First-principles data

We ran RPBE//rev-vdW-DF2 on the reaction CH3C(C)CH* → CH3CC* + CH* on Al/Ni-terminated NiAl(110) (remark: not checked against measurements) and found that its reaction energy (each species adsorbed separately) is 0.20 eV.

When gaseous Co(allyl)⁻ (quartet, anion of: (allyl)cobalt) is calculated with r²SCAN-D4//ωB97X-D3(BJ) (remark: the doublet is spin-contaminated, so the true gap may differ much; a ground state's spin is unsure), the electronic energy of the doublet relative to the quartet is 0.26 eV.

We ran CCSD(T)//ωB97X-D3(BJ) on dissociative electron attachment to gas-phase Se(OH)2 producing Se(OH)⁻ and OH (remark: not checked against measurements) and found that its thermochemical threshold energy at 0 K is 1.13 eV.

When the reaction N-H* + N-SiH2(NEt2)* → (N)2SiH2* + HNEt2 (later ligand exchange; following N-H* + SiH2(NEt2)2 → N-SiH2(NEt2)* + HNEt2; the grafted Si is bonded to one NH of the surface) on β-Si3N4(0001) with 6.0 NH2 and 6.0 NH per nm² (1.50 nm² cell) is calculated with r²SCAN+rVV10, the zero-point correction to the activation barrier is 0.03 eV and the zero-point correction to the reaction energy (to the separated products) is 0.01 eV.

When the aqueous conversion of [WO2(C3H2O4)(OH)(H2O)]⁻ (distorted octahedral, singlet, ligand bound by 2 carboxyl O) to [WO2(C3H3O4)(OH)2(H2O)]⁻ (octahedral, singlet, ligand bound by 1 carboxyl O, protonated at carboxyl O) (balanced by liquid water; ligand, in any protonation state: malonate) is calculated with r²SCAN-D4/SMD//B3LYP-D4 with no outer waters (remark: not checked against measurements), the standard Gibbs energy change at 25 °C is 7.9 kJ/mol.

When cobalt atom replacing aluminum at the Σ3 [1-10](111) symmetric tilt grain boundary in RuAl of CsCl type (solute coverage of one atom per 0.62 nm²) is calculated with r²SCAN (remark: not checked against measurements), the segregation energy from a substitutional site in bulk RuAl (negative if bound) (most stable site) is -0.19 eV.

We ran HSE06 on r²SCAN+rVV10 geometries on an unsupported 6-cation-layer HfO2 (001) slab cleaved from the monoclinic P21/c phase (bare 2×1 slab) (remark: this method missed its lab check; the k-mesh can miss a band edge) and found that its ionisation energy (from the bulk band edge, mean of both faces) is 8.50 eV.

When amorphous quaternary In-Ga-Zn-O oxide, In:Ga:Zn = 2:1:2 by atom count is calculated with r²SCAN (remark: a learned potential made the glass), the mean coordination number of O is 3.64.

When the aqueous cleavage of the Si-O bond of Si-OH at a corner of the cage Si4O6, whose other corners bear H (a cluster model of SiO2) by HF with H3O⁺ (reactants plus 3 explicit H2O, preformed etchant complex conc. 1 M, associative mechanism) is calculated with PBE0-D3(BJ)/SMD//B3LYP-D4 (remark: this method missed its lab check), the Gibbs energy of the reactant complex relative to the separated reactants (25 °C) is 28.3 kJ/mol, the Gibbs energy of the first transition state relative to the separated reactants (Si-F forms, 25 °C) is 51.8 kJ/mol, the Gibbs energy of the first intermediate relative to the separated reactants (adduct, 25 °C) is 40.9 kJ/mol, the Gibbs energy of the second intermediate relative to the separated reactants (adduct, 25 °C) is 29.3 kJ/mol, the Gibbs energy of the third transition state relative to the separated reactants (Si-O breaks, 25 °C) is 39.6 kJ/mol and the Gibbs energy of the product complex relative to the separated reactants (25 °C) is 23.3 kJ/mol.

When the reaction [C4H9O3P]H* + HfCp2Me2 → [C4H9O3P]Hf(C5H5)2Me* + CH4 (HfCp2Me2 = bis(cyclopentadienyl)dimethylhafnium) at a full inhibitor layer of butylphosphonic acid (bound by BuPO3H2 + OH* → PC4H10O3* + H2O; 3.4 per nm²) on amorphous SiO2 with 4.1 OH per nm² (1.45 nm² cell, gas at 10 Pa) is calculated with transition-state theory on rev-vdW-DF2//r²SCAN+rVV10 (remark: not checked against measurements; one patch of a glass that a learned potential made; the slab has a lower form; with estimated vibrations), the log10 of the net rate per site in s⁻¹, ignoring competing reactions (150 °C) is -1.0, the log10 of the net rate per site in s⁻¹, ignoring competing reactions (250 °C) is -1.1 and the log10 of the net rate per site in s⁻¹, ignoring competing reactions (350 °C) is -1.2.

When copper at the (20-21)[1-210] symmetric tilt grain boundary in hcp ruthenium (solute coverage of one atom per 0.72 nm²) is calculated with r²SCAN (remark: only its sign was checked against measurements; the host has moments that may be an artifact), the Rice-Wang change in the work of separation per solute atom (negative if embrittling) (solute at its most stable site on either fracture surface) is -0.63 eV and the change in the work of separation per area (solute at its most stable site on either fracture surface) is -0.14 J/m².

When S adatom on a freestanding GaS monolayer is calculated with rev-vdW-DF2, the most stable charge with Fermi level in mid gap is 0.00 e.

We ran RPBE//rev-vdW-DF2 on Al(iPr-amd)(CH3) adsorbed on Al-terminated θ-CuAl2(001) (iPr-amd: N,N'-diisopropylacetamidinate) (remark: the same calculation in rev-vdW-DF2 missed its lab check) and found that its formation energy (against Al(s), CH4(g), NH3(g) and H2(g)) is 9.01 eV.

When a freestanding 4.04 nm thick membrane with (110) surface orientation, made of cubic W [Im-3m] (18 ML, T = 300 K, I ∥ [1-1-1], atomic-sphere projection) is calculated with r²SCAN, the share of the ballistic conductance (layer 7 from the top) is 4.9 %, the share of the ballistic conductance (layer 8 from the top) is 5.0 % and the share of the ballistic conductance (layer 9 from the top) is 5.0 %.

When the etch step (*Ge)(*Si)SiCl2 → the surface without it + SiCl2(g) (SiCl2 leaving; once the site has reacted with 1 HCl) on Si0.5Ge0.5(100) (2×1) reconstruction with one Cl on each atom of the dimers (in-plane supercell area: 1.22 nm2) is calculated with HSE06-D3(BJ)//r²SCAN+rVV10 (remark: r2SCAN+rVV10 missed its lab check on desorption; includes the strain of a crowded layer; one random arrangement of the alloy; the product is barely a minimum), the desorption energy of the gaseous product is 0.91 eV.

When a polar o-phase (Pca21) Hf0.5Zr0.5O2 (101) film with 8 layers of metal ions and vacuum on both sides (polar c axis, alternating Hf/Zr planes, F⁻ and H⁺ added to the positive and negative faces respectively, 1 of each per 37 Å² surface cell) is calculated with r²SCAN+rVV10 (remark: not checked against measurements), the effective coordination number in cation layer 7 (counted from the polarization's positive face) is 6.5 and the effective coordination number in cation layer 8 (counted from the polarization's positive face) is 5.0.

When the dissociation of MoO2(NH)Cl2* into MoO2Cl2* and NH* on Mo/N-terminated β-Mo2N(001) is calculated with harmonic transition-state theory on r²SCAN+rVV10//rev-vdW-DF2 (remark: the same calculation in rev-vdW-DF2 missed its lab check on barriers), the log10 of the forward rate constant in s⁻¹ (200 °C) is -1.8, the log10 of the forward rate constant in s⁻¹ (300 °C) is 0.8, the log10 of the forward rate constant in s⁻¹ (400 °C) is 2.6 and the log10 of the backward rate constant in s⁻¹ (300 °C, per site at unit coverages) is -11.1.

We ran HSE on hexagonal Nb3Se4 [P63/m] (cell and coordinates from the r²SCAN meta-GGA) and found that its ballistic conductance per area (across the (0001) plane) is 0.270 ×10¹⁵ S/m², its ballistic conductance per area (across the (10-10) plane) is 0.0390 ×10¹⁵ S/m², its ballistic conductance per area (across the (11-20) plane) is 0.0390 ×10¹⁵ S/m² and its ballistic conductance per area (across the (10-11) plane) is 0.252 ×10¹⁵ S/m².

When a C atom (in C3H3N2; bonded to 2 N, and to 2 Mo of the surface) of reacted imidazole (split into C3H3N2 (on Mo) and H (on Mo)) on (110) surface of molybdenum with a 2×1 superstructure of oxygen in threefold hollows at half-monolayer coverage (areal coverage of 0.89 per square nanometer) is calculated with r²SCAN ΔSCF on r²SCAN+rVV10 geometries (remark: not checked against measurements; other products may be lower), the core-level C 1s binding-energy shift (relative to C bonded to H and 2 N in gaseous imidazole, after adding the adsorbate-free surface's work function) is -1.68 eV, the initial-state part of the C 1s shift (relative to C bonded to H and 2 N in gaseous imidazole, after adding the adsorbate-free surface's work function) is 1.50 eV and the final-state (screening) part of the C 1s shift (relative to C bonded to H and 2 N in gaseous imidazole, after adding the adsorbate-free surface's work function) is -3.18 eV.

When the exchange reaction SiH2Cl2(g) + SiH2I2(g) → SiHCl2I(g) + SiH3I(g) is calculated with transition-state theory with Eckart tunneling on ωB97M-V//ωB97X-D3(BJ) (remark: not checked against measurements), the log10 of the rate constant in cm³ molecule⁻¹ s⁻¹ (100 °C, high-pressure limit) is -39.4, the log10 of the rate constant in cm³ molecule⁻¹ s⁻¹ (200 °C, high-pressure limit) is -34.1, the log10 of the rate constant in cm³ molecule⁻¹ s⁻¹ (300 °C, high-pressure limit) is -30.7 and the log10 of the rate constant in cm³ molecule⁻¹ s⁻¹ (400 °C, high-pressure limit) is -28.3.

We ran CCSD(T)//PBE0-D3(BJ) on the gas-phase reaction PH2(NEt2) → PH2 + NEt2 (remark: not checked against measurements) and found that its bond dissociation enthalpy at 298 K is 270.3 kJ/mol.

We ran GGA-PBEsol on Lu2ReC2 [Pnma] (r2SCAN structure, axes b < a < c) and found that its mean Fermi velocity is 3.72 ×10⁵ m/s.

When the reaction Al(CH3CH(CH2)CH3)F2* → Al(CH3CH(CH2)CH3)F* + F* on Al-terminated Al3Ti(110) is calculated with r²SCAN+rVV10//rev-vdW-DF2 (remark: the same calculation in rev-vdW-DF2 missed its lab check), the activation barrier from the adsorbed reactant is 0.70 eV and the energy of the transition state relative to the gas-phase reactant is -1.52 eV.

We ran r²SCAN+rVV10 on paired La_Hf and V_O at the 180° DW on (010) in o-HfO2 (Pca2_1) (no sign change of the tetragonal order parameter at the wall, polar sheets in register, charge +1 defect at (x, y, z) = (0, 0, 0) and (-0.25, -0.25, 0.25) of the nonpolar parent cell, 3-fold O site, one such defect every 53 Å² of wall) and found that its shortest bond of La (at its best place at the wall) is 2.27 Å, its Bader charge of La (at its best place at the wall) is 2.13 e, its shortest bond of La (in its preferred domain) is 2.26 Å and its Bader charge of La (in its preferred domain) is 2.11 e.

When an O atom (bonded to 1 In and 2 Ga; 3.25 Å from the defect) at an O vacancy holding one H (charge -1; as H on metal; the missing O was bonded to 2 In and 1 Zn; nearest metals In at 1.9 Å, Zn at 2.2 Å, In at 2.2 Å, Ga at 3.3 Å and Ga at 3.6 Å) in non-crystalline InGaZnO4 is calculated with r²SCAN (remark: such values missed their lab check; a learned potential made the glass; it may ionize in a larger cell; metals trap two of the electrons, and in HSE06 such forms are almost never as stable as charge +1; includes a lasting rearrangement of the glass), the quadrupole coupling C_Q of ¹⁷O is 4.98 MHz and the field-gradient asymmetry η is 0.22.

We ran r²SCAN+rVV10 on the reaction Ge2H6(g) + H* → GeH3* + GeH4(g) (exchange with a surface group; the molecule's Ge atom gives one of its own H atoms to the leaving group, and takes the surface's) at a surface Si atom on Si(001)-(2×1):H at an in-plane strain of +1.5% (2.44 nm² simulation cell) (remark: not checked against measurements) and found that its adsorption energy before reaction (negative if bound) is -0.37 eV, its reaction energy (from the separated reactants to the separated products) is -0.15 eV, its reaction energy (from the separated reactants to the adsorbed products, before desorption) is -0.36 eV and its desorption energy of the gaseous product is 0.21 eV.

When the dissociation of adsorbed COH into adsorbed CO and H on Ir(211) is calculated with r²SCAN+rVV10//rev-vdW-DF2 (remark: the same calculation in rev-vdW-DF2 missed its lab check), the activation barrier from the adsorbed reactant is 0.46 eV.

When the aqueous cleavage of the Si-O bond of Si-OH at a corner of the cube Si8O12, whose other corners bear H (a cluster model of SiO2) by HF2⁻ (1 M etchant, 3 more waters treated explicitly, associative channel) is calculated with ωB97M-V/SMD//B3LYP-D4 (remark: this method missed its lab check; the change with temperature is unreliable), the Gibbs energy barrier at 80 °C (largest rise from the reactants or any minimum reached first) is 64.9 kJ/mol and the log10 of the Eyring rate per bond in s⁻¹ (80 °C, 1 mol/L of etchant) is 3.3.

We ran G0W0@r²SCAN + r²SCAN relaxation energies on an interstitial Cl atom (Cl_i) in zinc blende GaP (remark: a lower state may be missing; not converged with the cell's size; not checked against measurements) and found that its transition level above valence band (+1/-1) is 1.66 eV.

When a full inhibitor layer of methanesulfonic acid (bound by MeSO3H + OH* → CH3SO3* + H2O) on a-Al2O3 with a surface OH coverage of 7.2 per nm² (inhibitor coverage 3.6 nm⁻² (molecules), 1.11 nm² cell) is calculated with optB88-vdW//r²SCAN+rVV10 (remark: r2SCAN+rVV10 missed its lab check on layers' densities and losses; one patch of a glass that a learned potential made; the slab has a lower form), the mean reaction energy per molecule is -1.01 eV and the reaction energy of putting back the most weakly held molecule is -0.71 eV.

We ran DLPNO-CCSD(T)/CBS//B3LYP-D4 plus ωB97M-V/SMD solvation with no outer waters on the aqueous half-reaction [SnCl2(OH)2(H2O)2] + 2 H⁺ + 2 e⁻ ⇌ [SnCl2(H2O)2] + 2 H2O (remark: the same calculation in ωB97M-V/SMD missed its lab check; the method's mean absolute error on like measurements is 0.29 V) and found that its standard reduction potential vs SHE is 0.41 V.

We ran rev-vdW-DF2 on cyclo[CH(SiCl)CHCHCHCH] adsorbed on Si-terminated CoSi2(111) and found that its shortest bond from adsorbate Si to surface Co is 2.25 Å, its shortest bond from adsorbate Si to surface Si is 2.29 Å, its shortest bond from adsorbate C to surface Si is 2.02 Å, its Cl-Si bond length within the adsorbate is 2.09 Å, its Si-C bond length within the adsorbate is 1.90 Å and its longest C-C bond length within the adsorbate is 1.56 Å.